compound  case  method  remark  log10 of the Mo(110)/Si3N4 uptake rate ratio at 250 °C  log10 of the Mo(110)/Si3N4 uptake rate ratio at 400 °C  log10 of the Mo(110)/Si3N4 uptake rate ratio at 550 °C
bare Mo(110) versus amorphous Si3N4 with 4.3 NH2 and 4.3 NH per nm²  initial uptake of MoCl5 after the inhibitor pyrrole (100 Pa; a layer with a one-molecule gap in each cell wherever it stays), precursor at 10 Pa  transition-state theory on r2SCAN+rVV10 (no better than guessing on published processes)  this method missed its lab check on sticking probabilities; first steps on ideal surfaces, not a film's selectivity; one patch of a glass that a learned potential made; the slab has a lower form; this approach missed its lab check on selectivity; uptake on Mo(110) is rough; uptake on Si3N4 is rough  0.0  0.1  0.5